Simulation summary

Within r2SCAN+rVV10, Rb4BaAs2Se in I4/mcm is found to have a density-of-states mass of the electrons of 0.71 mₑ, an electron mass in the lightest direction of 0.30 mₑ, an electron mass in the heaviest direction of 1.29 mₑ, an electrons' distance to the next band at their edge of 1.00 eV, a density-of-states mass of the holes of 2.39 mₑ and a hole mass in the lightest direction of 0.38 mₑ.
WSe2 in C2/m was studied in rev-vdW-DF2, where its density equals 8.90 g/cm³, its energy above competing phases equals 94 meV/atom and its states at Fermi level equals 0.19 per eV per atom. As measured, WSe2 (P63/mmc) has a density of 9.32 g/cm³.
Within r2SCAN meta-GGA, Sn3InIrRu in R3m is found to have a formation energy of -0.2 eV per atom.
NiW3B3 in Cmcm was studied in r2SCAN, from the Fermi surface, where its mean plasma frequency equals 4.20 eV.
Ca2AgTa3O10 in I-4m2 was studied in r2SCAN meta-GGA, where its volume equals 14 Å³ per atom.
CuLaSi in P-6m2 was studied in r2SCAN+rVV10, where its density equals 6.02 g/cm³, its energy above competing phases equals 12 meV/atom, its cohesive energy equals 5.05 eV/atom and its states at Fermi level equals 0.50 per eV per atom.
Mg2OsH6 in R-3 was studied in r2SCANh, where its volume equals 8 Å³ per atom.
HgMg3 in P6_3/mmc was studied in r2SCAN meta-GGA, where its magnetic moment equals 0.0 μB per atom.
Bi2Ca4Te3I2 in P-3m1 was studied in optB86b-vdW, where its volume equals 36 Å³ per atom.
Within r2SCAN, for the best-conducting or the mean polarisation, Mg3SrP in Pm-3m (remark: above a zero of ε1 at 1.24 eV that is too damped to count) is found to have an energy of the lowest plasmon for the best-conducting or the mean polarisation of 11.65 eV.
NbTiLaO6 in Pc was studied in r2SCAN meta-GGA, where its calculated least direct gap equals 3.45 eV.
Within isotropic Eliashberg theory in PBEsol, AgSeS in Pmn2_1 is found to have a superconducting temperature by isotropic Eliashberg theory of 1.4 K.